| compound | space group | case | theory | remark | result |
|---|---|---|---|---|---|
| orthorhombic CHf2N | Pmma, orthorhombic | - | hybrid DFT (HSE06) | - | mean density of states in a window of roughly ±0.2 eV centred on EF 0.355 states/eV per atom |
| cubic Ba2P | Fm-3m, cubic | - | DFT (r2SCAN) | - | electron mean free path at 300 K 5.583 nm |
| monoclinic KO4TaTl2 | Cm, monoclinic | (001) plane strained biaxially by -1.5% | SevenNet-0 (machine-learned potential) | - | strain energy 1.440 meV atom⁻¹; average in-plane stress (σxx + σyy)/2 (tensile > 0) -0.713 GPa |
| PdNb2S4TeSe | Cm | - | r²SCAN+D3(BJ) | - | mean density of states in a window of roughly ±0.4 eV centred on EF 0.163 states/eV per atom; highest zone-center phonon frequency of the computed cell 376.9 cm^-1; energy of mixing ΔE_mix (reference states: PdNb2S4Se2 and PdNb2S4Te2, both in space group C2/m) -0.595 meV atom⁻¹ |
| Mg3Se2Te | Imm2 | - | DFT (r2SCAN) | - | hole conductivity effective mass (directional harmonic mean) 0.747 mₑ |
| La2InCu | Fm-3m | on the lattice of La2AgCu | DFT-PBEsol | - | mean density of states in a window of roughly ±0.2 eV centred on EF 1.085 states/eV per atom; mean Fermi velocity ⟨vF⟩ 3.104 10⁵ m/s |
| tetragonal O2SbY2 | I4/mmm, tetragonal | - | DFT-PBEsol | - | incompressibility 80 GPa |
| tetragonal ScSi2Ti2 | P4/mbm, tetragonal | - | r²SCAN+SOC | - | volume 16.2 Å^3/atom |
| rhombohedral Cl6RhSr | R-3m, rhombohedral | - | MS0 | - | volume 28.6 Å^3/atom |
| trigonal ordered In0.5Al0.5N | P3m1, trigonal | - | PET-OMat-S (machine-learned potential) | - | volume 13.3 Å^3/atom |
| K2SiCl6 | Fm-3m | - | DFT-PBEsol | - | polycrystalline shear modulus in the Voigt-Reuss-Hill approximation 8.66 GPa; Hill-averaged Young's modulus 21.94 GPa; elastic stiffness c11 23.71 GPa; elastic stiffness c12 11.69 GPa; elastic stiffness c44 11.06 GPa |
| monoclinic Al3As3GaP | Cm, monoclinic | (010) plane strained biaxially by -1.5% | DFT (r2SCAN) | - | maximum first-shell P–neighbour separation r_max 2.392 Å; (010) out-of-plane strain 0.910 % |
| orthorhombic AgInSeTe | I212121, orthorhombic | - | DFT-PBEsol | - | polycrystalline shear modulus in the Voigt-Reuss-Hill approximation 14.09 GPa; Hill-averaged Young's modulus 38.51 GPa; Voigt-Reuss-Hill Poisson ratio ν_VRH 0.367; longitudinal wave speed cL in a polycrystal 3.362 km/s; vt (polycrystal) 1.542 km/s; Debye temperature derived from elastic moduli 166.3 K |
| BaPbF6 | R-3 | +4.5% shear strain between [1-100] and [0001] | DFT (r2SCAN) | - | static dielectric constant 9.7 |
| tetragonal Al2GeTe | I-42d, tetragonal | - | PET-MAD-S 1.6 (machine-learned potential) | - | incompressibility 57 GPa |
| hexagonal CaOTeZn | P63mc, hexagonal | - | SevenNet-0+D3(BJ) (machine-learned potential) | without LO-TO splitting | highest Γ-point phonon frequency 508 cm^-1 |